DFT results

hybrid DFT (HSE06) run on orthorhombic Hf0.5Zr0.5O2(100) on amorphous SiO2, O atom (bonded to 2 Hf at 2.13 to 2.22 Å and 2 Zr at 2.20 to 2.26 Å; 4.9 Å from the defect's centre; 2.4 Å into the orthorhombic Hf0.5Zr0.5O2 from the interface) at an O vacancy (charge 0; 2.1 Å into the amorphous SiO2 from the interface) in a stack (remark: one small model of the interface; the alloy is an ordered stand-in) finished: intrinsic-atomic-orbital (IAO) charge of O (ground state) = -0.82 e
ωB97M(2)//PBE0-D3(BJ) run on the gas-phase reaction GeCl → Ge + Cl finished: bond dissociation enthalpy at 298 K = 386.6 kJ/mol
DFT-PBEsol run on B31 NiSi, titanium substituting for nickel (Ti_Ni) (remark: not checked against measurements) finished: change in formation energy at a hydrostatic volume change of -1.5% = 147 meV, change in formation energy at a hydrostatic volume change of +1.5% = -144 meV, change in formation energy at -2% biaxial strain in the (001) plane = 98 meV, change in formation energy at +2% biaxial strain in the (001) plane = -158 meV, change in formation energy at -1% strain under uniaxial stress along [100] = 34 meV, change in formation energy at +1% strain under uniaxial stress along [100] = -35 meV
HSE06 + transition-state theory with a kT/h prefactor run on a Si dangling bond (backed by two Si and one O) near the interface of SiO2 on Si(001), 1.2 Å into the Si from interface 1, total charge 0, reaction: Si-H + H2O → Si-OH + H2 (remark: one path at one site in one model; the products have a lower arrangement; not checked against measurements) finished: log10 of the zero-point-corrected reverse rate per second (at 125 °C) = -0.9, log10 of the zero-point-corrected reverse rate per second (at 400 °C) = 5.0
RPBE ΔSCF on r2SCAN+rVV10 geometries run on clean (111) surface of copper, C atom (in C4FeO4; bonded to O and Fe; one of 2 alike) of reacted Fe(CO)5 (split into C4FeO4 (on Cu) and CO (on Cu)), θ = 1.14 nm⁻² (remark: its lab check passed, but had no case like this; other products may be lower) finished: core-level C 1s binding energy (from the Fermi level, calibrated to one measured line) = 285.89 eV
PBEsol ΔSCF on r2SCAN+rVV10 geometries run on unpassivated silicon (100) in the p(2×2) tilted-dimer structure, O atom (bonded to H and C) of intact adsorbed acetic acid, θ = 0.85 nm⁻² (remark: not checked against measurements) finished: core-level O 1s binding-energy shift (relative to O bonded to H and C in gaseous AcOH) = -2.94 eV
rev-vdW-DF2 run on the reaction Ti(C2H5)Br3* + H* → TiBr3* + C2H6* on Al-terminated γ-TiAl(110) (remark: a much lower path may exist) finished: Ti-C distance in the transition state (breaking bond) = 2.28 Å, C-H distance in the transition state (forming bond) = 1.65 Å, magnitude of the transition state's imaginary frequency (rigid slab) = 523 cm-1, net Bader charge on the adsorbate in the transition state = -1.57 e, zero-point correction to the forward barrier = -0.03 eV
DFT (r2SCAN) run on ZnO [P63mc], basal 30° Shockley partial, Burgers vector 1/3⟨1-100⟩, line along ⟨11-20⟩, glide plane (0001), core structure: glide set, unreconstructed, dipole array with cores 15 Å apart (remark: not checked against measurements) finished: smallest bond angle (at the O core) = 89 degrees, largest bond angle (at the O core) = 134 degrees, lowest change in an atom's Voronoi volume from the bulk (at the O core) = -2.6 %, highest change in an atom's Voronoi volume from the bulk (at the O core) = 10.1 %
ωB97M-V/SMD//B3LYP-D4 with no outer waters run on [Fe(NH3)2(OH)(H2O)2]⁺(aq), trigonal bipyramidal, quintet finished: Wiberg bond order from Fe to ammonia = 0.22, Wiberg bond order from Fe to hydroxide = 0.40, Wiberg bond order from Fe to water = 0.12
r2SCAN+rVV10 run on SiH2(NEt2)2 adsorbed on a free monolayer of MoS2, with one top S in 16 missing, not dissociated, surface concentration 0.72E14 cm-2 (remark: the gap nearly closes, so it's sensitive to the cell and method) finished: net Bader charge on the adsorbate = 0.04 e, vacuum level shift on adsorption = 0.02 eV
r2SCAN with semicore states run on amorphous Ga2O3, Ga atom (bonded to 5 O at 1.86 to 2.24 Å), pristine structure from quench run 4 (remark: such values missed their lab check; a learned potential made the glass) finished: quadrupole coupling C_Q of ⁷¹Ga = -19.4 MHz
PBEsol + Boltzmann transport with a constant mean free path run on Ni2SnP [Pnma], r2SCAN-relaxed structure, b < c < a (remark: the same calculation in r2SCAN missed its lab check; so anisotropic that a polycrystal's value can lie far from the mean) finished: apparent carrier density from the size of the mean Hall coefficient at 295 K = 5.31 ×10²² cm⁻³, Hall mobility at 295 K per nm of mean free path = 0.776 cm²/(V s)
rev-vdW-DF2 run on otherwise H-covered Ge(001)-2×1, with its top layer of Si, band of the antisymmetric stretch of H bonded to two Si (one mode per cell) at the reacting site after the step Cl* + H* → HCl(g) (with both atoms from the first of two neighbouring top atoms that aren't dimerised (SiH-Cl and SiH-H); each site atom also has an outer H), simulation cell of 2.6 nm² (remark: the product may have lower forms) finished: harmonic wavenumber = 1554 cm-1
scalar-relativistic Hartree-Fock run on two-atom system of uncharged Ar and Au in free space, pair energy minus the sum of the isolated-atom energies, lowest state found (remark: not checked against measurements) finished: interaction energy (0.3 Å apart) = 8235.3 eV, interaction energy (0.35 Å apart) = 5544.9 eV, interaction energy (0.4 Å apart) = 3844.0 eV, interaction energy (0.45 Å apart) = 2723.0 eV, interaction energy (0.5 Å apart) = 1976.1 eV, interaction energy (0.6 Å apart) = 1114.1 eV
r2SCAN+rVV10 run on OH-terminated a-InGaZnO4 (rearranged) after substitution of Br for 6.9 OH per nm², cell area 1.16 nm² (remark: a rebuilt layer, which a real surface needn't reach; from a provisional projection; one patch of a glass that a learned potential made) finished: mean ICOHP of the intact back bonds to O before the modification (surface Zn bonded to 1 Br of the added atoms) = -1.57 eV, mean ICOHP of the intact back bonds to O after the modification (surface Zn bonded to 1 Br of the added atoms) = -1.84 eV
LAK ΔSCF on r2SCAN geometries run on amorphous In-Ga-Zn oxide (In:Ga:Zn = 2:2:1), O atom (neighbours Ga at 1.96 Å (which has 4 O), Zn at 2.01 Å (4 O), Zn at 2.09 Å (4 O), In at 2.14 Å (5 O)), defect-free, quenched sample 5 (remark: not checked against measurements; a learned potential made the glass) finished: core-level O 1s binding-energy shift (relative to its element's mean in the defect-free film) = 0.76 eV
HSE06 ΔSCF on r2SCAN geometries run on amorphous In-Ga-Zn-O (In:Ga:Zn = 1:3:2), O atom (neighbours Ga at 1.88 Å (which has 5 O), Zn at 2.01 Å (4 O), Zn at 2.02 Å (4 O), Ga at 2.07 Å (4 O); 2.43 Å from the defect) at interstitial H (charge -1; as H on metal; nearest metals Ga at 1.5 Å, Zn at 2.6 Å, Ga at 3.0 Å, Ga at 3.0 Å and Ga at 3.1 Å) (remark: not checked against measurements; a learned potential made the glass; usually not the lowest form at this charge; without the cell's charged background, about 0.2 eV higher per unit of positive charge) finished: core-level O 1s binding-energy shift (relative to its element's mean in the defect-free film) = -0.12 eV
ωB97M(2)//PBE0-D3(BJ) run on gas-phase reaction SbCl2(OMe) → SbCl2 + OMe (remark: not checked against measurements) finished: bond dissociation enthalpy at 298 K = 311.5 kJ/mol
scalar-relativistic r2SCAN run on an isolated pair of neutral Li and S atoms, lowest electronic state found, relative to the separate atoms (remark: not checked against measurements) finished: interaction energy (0.05 Å apart) = 9862.6 eV, interaction energy (0.07 Å apart) = 6307.6 eV, interaction energy (0.1 Å apart) = 3763.9 eV, interaction energy (0.125 Å apart) = 2651.5 eV, interaction energy (0.15 Å apart) = 1962.5 eV, interaction energy (0.2 Å apart) = 1198.0 eV
RPBE ΔSCF on r2SCAN+rVV10 geometries run on clean (111) surface of rhodium, surface Rh atom (bonded to 9 Rh, and to O of the adsorbate; 0.1 Å above the adsorbate-free surface's top heavy atom) beside intact adsorbed H2O2, θ = 1.01 nm⁻² (remark: at best metastable, as a reacted form is lower) finished: core-level Rh 3d5/2 binding energy (from the Fermi level, calibrated to one measured line) = 307.03 eV, core-level Rh 3d5/2 binding-energy shift (relative to the substrate's own line) = -0.19 eV
r2SCAN+rVV10 run on Ti(0001) with 0.8 F per nm² on its terrace, etch step *TiF + *F → TiF2(g) (the Ti is an adatom, and takes F from the terrace), 1.19 nm² cell (remark: not checked against measurements; a higher saddle may lie on the way; r2SCAN+rVV10's magnetism here may be an artefact; the open-shell product is less sure) finished: overall barrier (largest rise from any state to a later one, desorption included) = 4.27 eV
r2SCAN+rVV10 run on AlN:Gd (16.7 cat%), layered hexagonal structure with the layers fixed flat, film constrained in plane to the (0001) net of the wurtzite phase, equibiaxial strain -2%, alloy modeled by one Al40Gd8N48 SQS (remark: the same calculation in HSE06 missed its lab check; 4f levels left out) finished: calculated band gap (counting any defect levels) = 2.6 eV
r2SCAN+rVV10 run on HBr/(2×1)-O/W(110) with half a monolayer of threefold-site O, not dissociated, surface concentration 0.88E14 cm-2 (remark: not checked against measurements; at best metastable, as a reacted form is lower in r2SCAN+rVV10) finished: adsorption energy (negative if bound) = -0.39 eV
HSE06 ΔSCF run on amorphous SiO2 on amorphous InGaZnO4, In atom (bonded to 5 O at 1.98 to 2.24 Å; 2.9 Å from the defect's centre; 0.2 Å into the amorphous SiO2 from the interface) at an O vacancy with added H (charge +1; 0.4 Å into the amorphous SiO2 from the interface) in a stack (remark: atoms' shifts narrowly missed their lab check; one small model of the interface) finished: core-level In 3d binding-energy shift (relative to the same atom without the defect) = 0.60 eV
rev-vdW-DF2 run on reaction Me-amd* → CH3NC(CH3)NCH2* + H* on Co/Si-terminated CoSi(100), Me-amd: N,N'-dimethylacetamidinate (remark: not checked against measurements) finished: reaction energy (each species adsorbed separately) = 0.39 eV
vdW-DF2 run on InCl3 on Ru(0001) with every fcc hollow filled by H, not dissociated, surface concentration 0.99E14 cm-2 finished: shortest bond from adsorbate In to surface Ru = 3.14 Å
r2SCAN + Boltzmann transport run on YNi4B [P6/mmm] (remark: this method missed its lab check) finished: phonon-limited resistivity at 373 K (along a) = 37.0 μΩ cm, phonon-limited resistivity at 373 K (along c) = 12.9 μΩ cm, phonon-limited resistivity at 373 K (averaged over directions) = 22.8 μΩ cm
r2SCAN+rVV10//rev-vdW-DF2 run on the reaction CH2NH* → CH2* + NH* on Si-terminated Mo3Si(110) (remark: the same calculation in rev-vdW-DF2 missed its lab check) finished: activation barrier from the adsorbed reactant = 1.53 eV, energy of the transition state relative to the gas-phase reactant = -0.25 eV
HSE06 on r2SCAN+rVV10 geometries run on In,Ta co-doped antipolar orthorhombic Pbca HfO2 with 6.25% In and 6.25% Ta on the cation sites, zero stress, one Hf28In2Ta2O64 special quasirandom structure (SQS) (remark: not checked against measurements) finished: calculated band gap (counting any defect levels) = 5.4 eV
CCSD(T)//ωB97X-D3(BJ) run on gas-phase EI fragmentation pathway ScCl2 + e⁻ → ScCl + Cl⁺ + 2e⁻ (remark: not checked against measurements; a ground state's spin is unsure) finished: thermochemical threshold energy at 0 K = 17.72 eV
PBE0-D3(BJ)//ωB97X-D3(BJ) run on vapor-phase elimination of atomic I from InFI to give InF (remark: not checked against measurements) finished: bond dissociation energy at 0 K = 0.86 eV
DFT (r2SCAN) run on Si vacancy close to the interface of a Si0.5Ge0.5 epilayer pseudomorphically strained to Si(001), depth in Si0.5Ge0.5 = 0.7 Å relative to interface 1, first-shell neighbours 2×Ge, 2×Si (remark: one site in one model; shallow levels aren't counted) finished: stable charge with the Fermi level at the VBM of Si0.5Ge0.5 = 0.00 e, stable charge with the Fermi level at the CBM of Si0.5Ge0.5 = -2 e